First-principles data

Crystal  Symmetry  Case  Functional  Remark  Result
InLiS  No. 123  -  PBE  -  ΔH_f -0.57 eV/atom
ScTlSe2  No. 166  -  PBEsol  -  V/N 25.0 Å³ per atom
SnSiO4  C2  at 4 GPa  LDA  -  V/N 14.5 Å³ per atom
CrNiAs  P-62m  -2.4% biaxial strain in the (0001) plane  PBE  -  (0001) out-of-plane strain 2.348 %
GaTiTaO6  P42nm  at 2.5 GPa  PBE  -  V/N 10.9 Å³ per atom
HfNb3S8  No. 121  -  GFN1-xTB (tight binding)  -  electronic DOS in a window of about ±0.4 eV centered on the Fermi energy 1.209 states/eV per atom
BaFe2ZrO6  No. 123  -  HSEsol  -  magnetization M 1.00 μB per atom
Fe7Pd  No. 229  -  PBE  -  electronic DOS in a window of about ±0.2 eV centered on the Fermi energy 1.021 states/eV per atom; spin polarization near the Fermi level 0.71 %; largest atomic spin magnetic moment 2.489 Bohr magnetons
ScNbSe4  P-6m2  -1.2% biaxial strain in the (0001) plane  PBE+D3(BJ)  -  electronic DOS in a window of about ±0.2 eV centered on the Fermi energy 0.977 states/eV per atom; mean in-plane stress σ_∥ (positive = tensile) -1.655 GPa
MgCd2S3  No. 31  -  PBEsol  -  lattice parameter along the a axis 4.086 angstrom; b 12.23 angstrom; unit-cell parameter c 5.765 angstrom; density 3.981 g/cm³; average nearest-neighbor distance 2.483 angstrom
ScCuCr2S4  No. 123  -  PBEsol  -  largest atomic spin magnetic moment 0.765 Bohr magnetons
Ga2AlAs3  No. 8  Cm configuration, 44% heteroatomic pairs  r²SCAN  doubtful: it includes the strain energy of another functional's geometry  ΔH_f -0.51 eV/atom
MnFePd3Ni3  No. 115  (001) biaxial strain, ε = +2%  PET-OMat-S (machine-learned potential)  -  strain energy 6.044 meV per atom; mean in-plane stress σ_∥ (positive = tensile) 3.498 GPa
Mn2ZnO3  No. 71  -  PBE+U  -  largest atomic spin magnetic moment 4.580 Bohr magnetons
WAsBr  No. 187  -  rev-vdW-DF2  -  V/N 19.8 Å³ per atom
GdYGe2  No. 38  (100) biaxial strain, ε = +1%  PET-OMat-S (machine-learned potential)  -  strain energy 2.040 meV per atom; mean in-plane stress σ_∥ (positive = tensile) 1.377 GPa